DFT results

Compound; Space group; System; Theory; Remark; Result
GaAl2As2Sb; P1; neutral Ga-on-As antisite (site 2 of 4), 48-atom cell; r2SCAN; doubtful: the moment doesn't fit the electron count, so bands are partly filled on this k-mesh; "total spin moment m_s of the cell 0.501 Bohr magnetons; maximum atom-resolved spin moment 0.078 Bohr magnetons"
MgMnBi2S4Br2; C2/m, no. 12; neutral vacancy on the Br sublattice (VBr), 30-atom cell; PBEsol; "not the ground state; doubtful: the moment doesn't fit the electron count, so bands are partly filled on this k-mesh"; "total spin moment m_s of the cell 14.53 Bohr magnetons; maximum atom-resolved spin moment 4.185 Bohr magnetons"
ZrV2O7; Pa-3, no. 205; W at the Zr position (W_{Zr}), 1 in 4; r2SCAN; doubtful; "total spin moment m_s of the cell 0.500 Bohr magnetons; maximum atom-resolved spin moment 0.105 Bohr magnetons"
Cd3Ga2HfO8; P1, no. 1; Ag at the Cd position (AgCd) (site 3 of 3), 1 in 6; PBEsol; doubtful: it relaxed to a cell whose proportions differ from the given one's by over 8%; "total spin moment m_s of the cell 1 Bohr magnetons; maximum atom-resolved spin moment 0.303 Bohr magnetons"
ZrS2I2; C2/m, no. 12; neutral I-on-S antisite defect (IS) (site 1 of 2), 30-atom cell; LDA; -; "total spin moment m_s of the cell 1 Bohr magnetons; maximum atom-resolved spin moment 0.543 Bohr magnetons"
Bi4Si3O12; I-43d, no. 220; Ir at the Si position (IrSi), 1 in 6; WC; -; "total spin moment m_s of the cell 3 Bohr magnetons; maximum atom-resolved spin moment 1.134 Bohr magnetons"
InAl3P3As; R3m, no. 160; neutral vacancy on the In sublattice (VIn), 32-atom cell; r2SCAN+D3(BJ); doubtful: the moment doesn't fit the electron count, so bands are partly filled on this k-mesh; "total spin moment m_s of the cell 1.152 Bohr magnetons; maximum atom-resolved spin moment 0.280 Bohr magnetons"
coesite (SiO2); C2/c; Be substituting for Si (site 2 of 2), 1 in 8; PBEsol; -; "total spin moment m_s of the cell 2 Bohr magnetons; maximum atom-resolved spin moment 0.349 Bohr magnetons"
Tl2VF6; Fm-3m; neutral Tl-on-V antisite, 36-atom cell; HSEsol; -; "total spin moment m_s of the cell 2 Bohr magnetons; maximum atom-resolved spin moment 0.609 Bohr magnetons"
monoclinic AlNbO4; -; P at the O position (PO) (site 1 of 4), 1 in 32; GAM; -; "total spin moment m_s of the cell 1 Bohr magnetons; maximum atom-resolved spin moment 0.358 Bohr magnetons"
PdCoGe; P-62m; neutral Ge vacancy (next to 3 Co, 2 Ge and 6 Pd), 27-atom cell; r2SCAN+rVV10; "not the ground state; doubtful"; total spin moment m_s of the cell 15.31 Bohr magnetons
Sr2SnO4; P42/ncm, no. 138; Ga at the Sn position (GaSn), 1 in 4; BLYP; -; "total spin moment m_s of the cell 1 Bohr magnetons; maximum atom-resolved spin moment 0.206 Bohr magnetons"